Simulation summary

amorphous SiO2/predominantly crystalline HfO2 with an oxide layer of 75% thorium and 25% strontium | DFT-r2SCAN (remark: a learned potential made the glass) | threshold voltage shift ΔVth -0.555 V | thickness increment Δt 3.034 Å | relative energy per cation (crystalline oxide = 0) 0.144 eV
amorphous SiO2/predominantly crystalline HfO2 with an oxide layer of 75% gallium and 25% samarium | DFT-r2SCAN (remark: a learned potential made the glass) | threshold voltage shift ΔVth -0.118 V | thickness increment Δt 2.272 Å | relative energy per cation (crystalline oxide = 0) 0.191 eV
amorphous SiO2/largely crystalline HfO2 with an oxide layer of 75% Pa and 25% V | DFT-r2SCAN (remark: a learned potential made the glass) | threshold voltage shift ΔVth -0.267 V | thickness increment Δt 3.335 Å | relative energy per cation (crystalline oxide = 0) 0.126 eV
amorphous SiO2/largely crystalline HfO2 with an oxide layer of Gd (dose 3.6×10¹⁴ cations/cm²) | DFT-r2SCAN (remark: a learned potential made the glass; this method failed its lab check) | threshold voltage shift ΔVth -0.266 V | thickness increment Δt 1.327 Å | relative energy per cation (crystalline oxide = 0) -0.252 eV
amorphous SiO2/largely crystalline HfO2 with an oxide layer of 75% Te and 25% Dy | DFT-r2SCAN (remark: a learned potential made the glass) | threshold voltage shift ΔVth -0.775 V | thickness increment Δt 3.395 Å | relative energy per cation (crystalline oxide = 0) -0.252 eV
amorphous SiO2/predominantly crystalline HfO2 with an oxide layer of 50% lanthanum and 50% tantalum | DFT-r2SCAN (remark: a learned potential made the glass) | threshold voltage shift ΔVth -0.384 V | thickness increment Δt 3.129 Å | relative energy per cation (crystalline oxide = 0) -0.295 eV
amorphous SiO2/predominantly crystalline HfO2 with an oxide layer of 75% lanthanum and 25% magnesium | DFT-r2SCAN (remark: a learned potential made the glass) | threshold voltage shift ΔVth -0.544 V | thickness increment Δt 2.555 Å | relative energy per cation (crystalline oxide = 0) -0.450 eV
amorphous SiO2/predominantly crystalline HfO2 with an oxide layer of 75% lanthanum and 25% technetium | DFT-r2SCAN (remark: a learned potential made the glass) | threshold voltage shift ΔVth -0.511 V | thickness increment Δt 3.617 Å | relative energy per cation (crystalline oxide = 0) -0.428 eV
amorphous SiO2/largely crystalline HfO2 with an oxide layer of 75% Ba and 25% Gd | DFT-r2SCAN (remark: a learned potential made the glass) | threshold voltage shift ΔVth -1.005 V | thickness increment Δt 3.059 Å | relative energy per cation (crystalline oxide = 0) -1.145 eV
amorphous SiO2/predominantly crystalline HfO2 with an oxide layer of 75% terbium and 25% phosphorus | DFT-r2SCAN (remark: a learned potential made the glass) | threshold voltage shift ΔVth -0.314 V | thickness increment Δt 2.871 Å | relative energy per cation (crystalline oxide = 0) -0.398 eV
amorphous SiO2/predominantly crystalline HfO2 with an oxide layer of 75% titanium and 25% indium | DFT-r2SCAN (remark: a learned potential made the glass) | threshold voltage shift ΔVth -0.133 V | thickness increment Δt 2.465 Å | relative energy per cation (crystalline oxide = 0) 0.230 eV
a-SiO2/largely crystalline HfO2 stack with a dipole layer of 50% Ga/50% Sc oxide, 3.6×10¹⁴ cations cm⁻² | DFT-r2SCAN (remark: a learned potential made the glass; this method failed its lab check) | threshold voltage shift ΔVth -0.055 V | thickness increment Δt 1.065 Å | relative energy per cation (crystalline oxide = 0) 0.360 eV